Within HSE12, the (101̄1) hexagonal zirconium monoxide surface (space group P6̄2m) (10.4 Å film) (remark: doubtful: it includes the strain energy of another functional's geometry) is found to have a specific surface energy of 1.7 J/m2.